{"formula": "Ir(111)-(2×2)-O (θ = 1/4, fcc sites)", "case": "surface Ir atom (bonded to O and 9 Ir, and to O of the adsorbate; 1.2 Å below the adsorbate-free surface's top heavy atom; one of 3 alike) beside reacted N2O (split into N2 (on Ir) and O (on Ir)), adsorbate coverage of 0.98 per nm²", "xc": "r2SCAN ΔSCF on r2SCAN+rVV10 geometries", "remark": "other products may be lower", "core-level Ir 4f7/2 binding energy (from the Fermi level, calibrated to one measured line) [eV]": 61.08, "core-level Ir 4f7/2 binding-energy shift (relative to the substrate's own line) [eV]": 0.27, "initial-state part of the Ir 4f7/2 shift (relative to the substrate's own line) [eV]": 0.20, "final-state (screening) part of the Ir 4f7/2 shift (relative to the substrate's own line) [eV]": 0.07}